With r2SCAN, we obtain for fcc Cu(111) leads across roughly 5 Å of liquid-quenched TiN (the lowest in energy of 3 small samples, listed from the bottom up, close-packed rows parallel, the two leads aligned) (remark: this method missed its lab check; a learned potential made the glass; the film has reacted with the leads; it has moments that may be an artifact) a W_sep (rigid) at the weakest rigid cut of 1.71 J/m^2, a work of separation with relaxation, at the weakest rigid cut of 1.26 J/m^2, an unrelaxed work of separation of the lower Cu/TiN interface of 2.68 J/m^2 and a rigid work of separation between the TiN and the upper Cu of 1.71 J/m^2.

Calculations on the CsCl-type RuAl(110) / about 10 Å of melt-quenched Ti3SiN4 / CsCl-type RuAl(110) junction (the lowest in energy of 3 small samples, listed from the bottom up, close-packed rows parallel) with r2SCAN (remark: this method missed its lab check; a learned potential made the glass) yield a W_sep (rigid) at the weakest rigid cut of 4.08 J/m^2, a work of separation with relaxation, at the weakest rigid cut of 3.06 J/m^2, a rigid work of separation (between the lower RuAl and the Ti3SiN4) of 4.08 J/m² and a rigid work of separation (between the Ti3SiN4 and the upper RuAl) of 4.38 J/m².

With RPBE, we obtain for a melt-quenched W2B interlayer about 10 Å thick between bcc Mo(110) electrodes (the lowest in energy of 3 small samples, listed from the bottom up, close-packed rows parallel) (remark: the same calculation in r2SCAN missed its lab check; a learned potential made the glass) a W_sep (rigid) at the weakest rigid cut of 5.29 J/m^2, a work of separation with relaxation, at the weakest rigid cut of 4.90 J/m^2, an unrelaxed work of separation of the lower Mo/W2B interface of 5.27 J/m^2 and a rigid work of separation between the W2B and the upper Mo of 5.89 J/m^2.

With r2SCAN, we obtain for the L12 Al3Sc(111) / about 10 Å of melt-quenched TaN / L12 Al3Sc(111) junction (mean of 3 small samples, listed from the bottom up, close-packed rows parallel, the two leads twinned) (remark: this method missed its lab check; a learned potential made the glass; the film has reacted with the leads) a W_sep (rigid) at the weakest rigid cut of 2.50 J/m^2 and a work of separation with relaxation, at the weakest rigid cut of 2.27 J/m^2.

With PBEsol on rescaled r2SCAN geometries, we obtain for decohesion between adjacent (10-10) planes in Zn (zinc metal) (No. 194) (cut between atomic planes 1.51 Å apart) (remark: not checked against measurements) an unrelaxed work of separation (both surfaces combined) of 2.06 J/m^2 and a maximum traction under rigid separation (estimated at the r2SCAN peak-traction opening) of 14.9 GPa.

With PBEsol, we obtain for the Ru/a-TaN/Ru junction with an approximately 5 Å film of melt-quenched TaN between hcp Ru(0001) slabs (the lowest in energy of 3 small samples, listed from the bottom up, close-packed rows parallel) (remark: the same calculation in r2SCAN missed its lab check; a learned potential made the glass) a W_sep (rigid) at the weakest rigid cut of 4.47 J/m^2, a work of separation with relaxation, at the weakest rigid cut of 1.98 J/m^2, an unrelaxed work of separation of the lower Ru/TaN interface of 5.43 J/m^2 and a rigid work of separation between the TaN and the upper Ru of 5.12 J/m^2.

With RPBE, we obtain for the Si-terminated fluorite CoSi2(111) / about 5 Å of melt-quenched TaN / Si-terminated fluorite CoSi2(111) junction (the lowest in energy of 3 small samples, listed from the bottom up, close-packed rows parallel, the two leads aligned) (remark: the same calculation in r2SCAN missed its lab check; a learned potential made the glass; the film has reacted with the leads) a W_sep (rigid) at the weakest rigid cut of 2.72 J/m^2, a work of separation with relaxation, at the weakest rigid cut of 1.70 J/m^2, a rigid work of separation (between the lower CoSi2 and the TaN) of 2.72 J/m² and a rigid work of separation (between the TaN and the upper CoSi2) of 3.44 J/m².

With r2SCAN, we obtain for the hcp Ru(0001) / about 7 Å of melt-quenched TiO / hcp Ru(0001) junction (the lowest in energy of 3 small samples, listed from the bottom up, close-packed rows parallel) (remark: this method missed its lab check; a learned potential made the glass) a W_sep (rigid) at the weakest rigid cut of 4.30 J/m^2, a work of separation with relaxation, at the weakest rigid cut of 2.30 J/m^2, an unrelaxed work of separation of the lower Ru/TiO interface of 5.44 J/m^2 and a rigid work of separation between the TiO and the upper Ru of 5.59 J/m^2.

Calculations on decohesion between adjacent (100) planes in TaN (tantalum mononitride) (No. 225) (cut between atomic planes 2.20 Å apart, with Ta and N outermost on both sides) with r2SCAN (remark: not checked against measurements; in r2SCAN the structure is unstable, or nearly so, even before it's strained; r2SCAN probably overstates the clean faces' magnetism) yield an unrelaxed work of separation (both surfaces combined) of 3.74 J/m^2, a critical cleavage stress σ_c for rigid separation of 36.8 GPa, an opening displacement at peak traction of 0.3 Å and an ideal work of separation per severed bond (no relaxation) of 1.13 eV.

Calculations on the bcc Mo(110) / about 14 Å of melt-quenched MoO2 / bcc Mo(110) junction (mean of 3 small samples, listed from the bottom up, close-packed rows parallel) with r2SCAN (remark: this method missed its lab check; a learned potential made the glass) yield a W_sep (rigid) at the weakest rigid cut of 2.52 J/m^2 and a work of separation with relaxation, at the weakest rigid cut of 1.28 J/m^2.

With r2SCAN, we obtain for the Ru/a-W2C/Ru junction with an approximately 10 Å film of melt-quenched W2C between hcp Ru(0001) slabs (the lowest in energy of 3 small samples, listed from the bottom up, close-packed rows parallel) (remark: this method missed its lab check; a learned potential made the glass; the film has reacted with the leads) a W_sep (rigid) at the weakest rigid cut of 5.38 J/m^2, a work of separation with relaxation, at the weakest rigid cut of 4.78 J/m^2, an unrelaxed work of separation of the lower Ru/W2C interface of 5.38 J/m^2 and a rigid work of separation between the W2C and the upper Ru of 5.69 J/m^2.

Calculations on the fcc Cu(111) / about 10 Å of melt-quenched TaN / fcc Cu(111) junction (mean of 3 small samples, listed from the bottom up, close-packed rows parallel, the two leads aligned) with r2SCAN (remark: this method missed its lab check; a learned potential made the glass) yield a W_sep (rigid) at the weakest rigid cut of 2.41 J/m^2 and a work of separation with relaxation, at the weakest rigid cut of 1.75 J/m^2.

Calculations on fcc Rh(111) leads across roughly 10 Å of liquid-quenched TiN (the lowest in energy of 3 small samples, listed from the bottom up, close-packed rows parallel, the two leads twinned) with RPBE (remark: the same calculation in r2SCAN missed its lab check; a learned potential made the glass; the film is partly ordered) yield a W_sep (rigid) at the weakest rigid cut of 2.85 J/m^2, a work of separation with relaxation, at the weakest rigid cut of 2.35 J/m^2, an unrelaxed work of separation of the lower Rh/TiN interface of 4.44 J/m^2 and a rigid work of separation between the TiN and the upper Rh of 3.41 J/m^2.

With r2SCAN, we obtain for the MnP-type NiSi(010) / about 10 Å of melt-quenched TiN / MnP-type NiSi(010) junction (the lowest in energy of 3 small samples, listed from the bottom up, close-packed rows parallel) (remark: this method missed its lab check; a learned potential made the glass) a W_sep (rigid) at the weakest rigid cut of 3.15 J/m^2, a work of separation with relaxation, at the weakest rigid cut of 2.42 J/m^2, a rigid work of separation (between the lower NiSi and the TiN) of 3.52 J/m² and a rigid work of separation (between the TiN and the upper NiSi) of 3.15 J/m².

With r2SCAN, we obtain for fcc Ir(111) leads across roughly 10 Å of liquid-quenched Ta2N (mean of 3 small samples, listed from the bottom up, close-packed rows parallel, the two leads twinned) (remark: this method missed its lab check; a learned potential made the glass) a W_sep (rigid) at the weakest rigid cut of 3.83 J/m^2 and a work of separation with relaxation, at the weakest rigid cut of 3.57 J/m^2.

With r2SCAN, we obtain for the bcc Mo(110) / about 7 Å of melt-quenched MoO2 / fcc Rh(111) junction (mean of 3 small samples, listed from the bottom up, matched at 14:15 surface cells, strained by up to 1.7%, each crystal's close-packed rows turned from the last one's by 11°) (remark: this method missed its lab check; a learned potential made the glass) a W_sep (rigid) at the weakest rigid cut of 2.32 J/m^2 and a work of separation with relaxation, at the weakest rigid cut of 0.877 J/m^2.